Nb-Rh compound NbRh3 in Pm-3m, (110) in-plane biaxial strain of -3% by DFT (r2SCAN) (remark: without LO-TO splitting) → ω_max(Γ) 265 cm^-1
sodium terbium oxide (NaTbO2) in I41/amd, (001) in-plane biaxial strain of -0.5% by HISS → average volume per atom 13.8 A^3/atom
Cl6 Cu2 Si1 in R3 by r2SCAN+D3(BJ) → mass per unit volume 3.319 g/cm3, average nearest-neighbor distance 2.229 Å, length of lattice vector a 6.140 Å, lattice constant c 16.91 Å, average distance from the Si site to its 6 nearest neighbors 2.237 Å
copper tin lead selenide (Cu4SnPbSe6) in Cm by DFT (r2SCAN) → lowest q = 0 optical phonon frequency ν_opt (minus sign if imaginary) 40.24 cm^-1